Computed values

1. La₆GeTe₅ (C2/m, #12): r2SCAN+rVV10 elastic stiffness C44 49.8 GPa, elastic stiffness C55 50.2 GPa, elastic stiffness C66 33.4 GPa, elastic stiffness C15 -23.3 GPa, elastic stiffness C25 23.1 GPa, elastic stiffness C35 0.1 GPa
2. Li₂CaMg₂Si₂ (R-3m, #166): r²SCAN V/N 20 Å3/atom
3. Cu₇Ge₃ (C2/m, #12): r²SCAN L* value 86, CIE 1976 a* coordinate 0.00, CIELAB b* 6, metric chroma C*ab 6
4. Ca₂MgSn₂ (P4/mbm, #127): r²SCAN plasma frequency 2.61 eV, √⟨v_F²⟩ 4.80 ×10⁵ m/s, bulk resistivity × electron mean free path 38.7 ×10⁻¹⁶ Ω m², smallest principal plasma frequency 2.42 eV, maximum plasma energy ħω_p 2.70 eV, product of resistivity and electron mean free path along the most favourable axis 34.9 ×10⁻¹⁶ Ω m²
5. Zr₂Ti₂Co₂In₅ (P2/m, #10): r²SCAN 4d-projected electron count per Zr site in the occupied bands 3.2, Zr 4d-band center vs. EF (occupied states) -2.29 eV, 3d-projected electron count per Ti site in the occupied bands 2.9, Ti 3d-band center vs. EF (occupied states) -1.68 eV, 3d-projected electron count per Co site in the occupied bands 7.8, Co 3d-band center vs. EF (occupied states) -2.32 eV
6. Ru₂RhPt₆ (C2/m, #12): r²SCAN magnetic moment per atom 0.0 μ_B/atom
7. Pt₅Si (C2/m, #12): r²SCAN width of the hyperbolic frequency range 0.00 eV, average interband ε₂ between 800 and 2500 nm 58
8. Pd₂Pt₄Au (C2/m, #12): r²SCAN calculated band gap with SOC 0.00 eV
9. CaMn₅P₃ (Cmcm, #63): r²SCAN plasma frequency 1.87 eV, √⟨v_F²⟩ 2.12 ×10⁵ m/s, bulk resistivity × electron mean free path 32.3 ×10⁻¹⁶ Ω m², smallest principal plasma frequency 1.51 eV, maximum plasma energy ħω_p 2.44 eV, product of resistivity and electron mean free path along the most favourable axis 20.1 ×10⁻¹⁶ Ω m²
10. Cd(NH₃)₂F₂ (C2/m, #12): r2SCAN+rVV10 V/N 9 Å3/atom
11. Zr2SnGeTe2 (P-4m2): r²SCAN ε″ (interband, 0.5 eV) 18, ε″ (interband, 0.75 eV) 5.9, ε″ (interband, 1 eV) 9.5, ε″ (interband, 1.25 eV) 16, ε″ (interband, 1.5 eV) 20, ε″ (interband, 2 eV) 18
12. C₆H₁₆Cl₄N₂Pb (P2₁/c, #14): r2SCAN+rVV10 pressure coefficient of the band gap dE_g/dP -51.2 meV/GPa, calculated band-gap deformation potential dE_g/d ln V 0.85 eV, calculated logarithmic volume derivative of the minimum direct bandgap 0.85 eV, bulk modulus B 16.6 GPa
13. Y3Ga9Al2 (Immm): r²SCAN ε″ (interband, 3 eV) 20, ε″ (interband, 5 eV) 6.7
14. Li3Cr2US6 (C2/m): HSE calculated VBM–CBM gap 0.1 eV
15. YSc2Al (P4/mmm): r²SCAN Y atomic magnetic moment μ(Y) 0.23 μ_B, Sc atomic magnetic moment μ(Sc) 0.43 μ_B, Al atomic magnetic moment μ(Al) -0.06 μ_B
16. La₂InRhO₆ (P2₁/c, #14): r²SCAN elastic stiffness C44 68.3 GPa, elastic stiffness C55 49.4 GPa, elastic stiffness C66 81.0 GPa, elastic stiffness C15 -5.2 GPa, elastic stiffness C25 -4.2 GPa, elastic stiffness C35 8.1 GPa